Simulation summary

Task: estimate the EAM (force field) result for NiCo$_2$Cu in I$\bar{4}$m2 (remark: without LO-TO splitting).
Answer: ω$_{max}$(Γ) 310 cm⁻¹

Task: estimate the GLLB-SC result for Ti$_2$ZrBa$_3$O$_9$ in Amm2 (at 12 GPa) (remark: doubtful).
Answer: directionally averaged hole effective mass (harmonic mean) 0.903 m₀